Computed values

Calculations on the manganese impurity atom on the (110) facet of Mo [#229] (unreconstructed vicinal (5 4 -1) surface, steps along [1-11], terrace width 11.5 Å, one Mn per 8.1 Å of step length, Mn adatom at a terrace site) with GGA-PBEsol yield a perpendicular distance d⊥ above the bulk-terminated terrace of 1.82 Å and a shortest Mn-Mo interatomic distance of 2.46 Å.

With collision-limit rate theory on PBE0-D3(BJ)//ωB97X-D3(BJ), we obtain for the ligand redistribution AlF3(g) + BH3(g) → AlHF2(g) + BH2F(g) (remark: not checked against measurements; no saddle was found, and the real rate may be far lower) an upper limit to log₁₀ k at 100 °C (high-pressure limit, k in cm³ molecule⁻¹ s⁻¹) of -9.8, an upper limit to log₁₀ k at 200 °C (high-pressure limit, k in cm³ molecule⁻¹ s⁻¹) of -9.6, an upper limit to log₁₀ k at 300 °C (high-pressure limit, k in cm³ molecule⁻¹ s⁻¹) of -9.4 and an upper limit to log₁₀ k at 400 °C (high-pressure limit, k in cm³ molecule⁻¹ s⁻¹) of -9.3.

With r²SCAN, we obtain for t-ZrO2 (P42/nmc) (in-plane cell vectors of the polar phase's (111) plane scaled by -1% biaxial strain, own orientation of lowest energy) (remark: not checked against measurements) a calculated band gap Eg of 4.61 eV.

Calculations on an N atom (bonded to H and 2 C, and to Si of the surface) of intact adsorbed HNEt2 on bare, unpassivated NiSi(010) (space group No. 62, Pnma setting, b shortest) (adsorbate coverage of 0.89 per nm²) with r2SCAN on r2SCAN+rVV10 geometries (remark: the thin slab distorts; the surface is metastable, as it has a lower form) yield a Q_Bader of N (ground state) of -1.36 e, a q_Bader(N) with the core hole (hole charge included) of -1.31 e and a core-hole-induced increase in the adsorbate's Bader electron count (overestimates CT) of 0.38.

Calculations on gaseous ZnH(iPr) (name: hydrido(isopropyl)zinc) with ωB97X-D3(BJ) yield a zinc–hydrogen distance (centre to ligand) of 1.546 Å, a zinc–carbon distance (centre to ligand) of 1.961 Å and a C–Zn–H valence angle of 180 °.

With scalar-relativistic LDA, we obtain for a pair of neutral He and Os atoms in vacuum (lowest-energy spin-unrestricted solution found) (remark: unlike r2SCAN's) a net unpaired electron count at an internuclear distance of 0.8 Å of 2, a net unpaired electron count at an internuclear distance of 0.9 Å of 2, a net unpaired electron count at an internuclear distance of 1 Å of 2, a net unpaired electron count at an internuclear distance of 1.1 Å of 2 and a net unpaired electron count at an internuclear distance of 1.2 Å of 2.

With r²SCAN, we obtain for tetragonal P42/nmc Hf0.5Zr0.5O2 with Mg substituting 3.12% of the cation sites and charge-compensating vacancies on 1.56% of the O sites (in-plane cell vectors of the polar phase's (111) plane scaled by -3% biaxial strain, own orientation of lowest energy, one special quasi-random Zr16Hf15MgO63 cell) (remark: the same calculation in r2SCAN+rVV10 missed its lab check; the tetragonal cell is distorted, and is tetragonal only on average) an energy above the polar Pca2_1 film of -24.0 meV per formula unit.

Calculations on a Cl atom (in Cl2Zr; bonded to Zr; one of 2 alike) of reacted ZrCl4 (split into Cl2Zr (on Si) and 2 × Cl (on Si)) on pristine p(2×2)-reconstructed Si(100) with buckled dimers (adsorbate coverage of 0.85 per nm²) with PBEsol ΔSCF on r2SCAN+rVV10 geometries (remark: its lab check passed, but had no case like this; other products may be lower) yield a Cl 2p3/2 core-electron binding energy (CEBE) from the adsorbate-free substrate's vacuum level on a scale anchored to one measured line of 203.85 eV.

Calculations on the (111) nanotwin three interplanar spacings thick in InP [#216] (for the two interfaces together) with r²SCAN yield an expansion normal to the fault plane of 0.016 Å and an electron potential-energy step across the fault, towards the cation face of 0.030 eV.

With HSE06 ΔSCF on r2SCAN geometries, we obtain for a Si self-interstitial in α-quartz SiO2 (charge +2, atom: O with 3 Si at 1.74 to 1.78 Å, 1.8 Å from the defect) (remark: such values missed their lab check) an O 1s core-electron binding energy shift (ΔCEBE) relative to the pristine lattice of 3.63 eV.

With r2SCAN + T-matrix and Boltzmann transport, we obtain for Ge incorporated on the Si sublattice in 4H-SiC [#186] (4H structure, h site of the Si sublattice, 1e20 uncharged defects per cm³, mean over all directions) (remark: this method missed its lab check) a lattice thermal conductivity κL at 300 K for a boundary mean free path of 20 nm of 26.2 W/mK, a lattice thermal conductivity κL at 300 K for a boundary mean free path of 100 nm of 57.7 W/mK and a lattice thermal conductivity κL at 300 K for a boundary mean free path of 1000 nm of 109 W/mK.

Calculations on gaseous Rh(PF3)2 (name: bis(trifluorophosphine)rhodium) with B2GP-PLYP-D3(BJ)//ωB97X-D3(BJ) (remark: not checked against measurements) yield an ionisation energy (vertical) of 8.44 eV, an adiabatic IE of 7.56 eV, an E(neutral) − E(anion) with both at the neutral equilibrium geometry of 2.10 eV and an electron affinity (adiabatic) of 2.85 eV.

Calculations on tetragonal (P42/nmc) HfO2 co-doped with 3.12 at.% Si and 3.12 at.% Ti (cation basis) (no applied stress, one SQS realization with cell contents Hf30SiTiO64) with r²SCAN (remark: the same calculation in r2SCAN+rVV10 missed its lab check; the tetragonal cell is distorted, and is tetragonal only on average) yield an average low-frequency dielectric constant at constant strain of 37.3, a smallest principal value of εr^S (static) of 19.3, an ε2^S (static, ε1^S ≤ ε2^S ≤ ε3^S, principal values) of 44.2 and a highest principal static k value at fixed strain of 48.5.

Calculations on an O atom (bonded to 3 Ga at 1.86 to 1.89 Å) in amorphous Ga2O3 (defect-free, quenched sample 3) with HSE06 on r2SCAN geometries (remark: such values missed their lab check; a learned potential made the glass) yield a C_Q(¹⁷O) of 5.62 MHz.

With HSE06 on r2SCAN geometries, we obtain for an O atom (bonded to 1 In, 1 Ga and 1 Zn; 3.62 Å from the defect) at interstitial H (charge +1; as a hydroxyl; nearest metals Zn at 2.4 Å, Zn at 2.5 Å, In at 2.6 Å, Ga at 2.9 Å and In at 3.0 Å) in amorphous InGaZnO4 (cooled at 3 K/ps) (remark: such values missed their lab check; a learned potential made the glass; includes a lasting rearrangement of the glass) a C_Q(¹⁷O) of 3.53 MHz.

Calculations on the C–O complex (C_Al–O_i) in sapphire (Al2O3) (charge -1, atom: O with 1 C at 1.17 Å, part of the defect) with PBEsol ΔSCF on r2SCAN geometries (remark: such values missed their lab check) yield an O 1s core-electron binding energy shift (ΔCEBE) relative to the pristine lattice of -0.15 eV.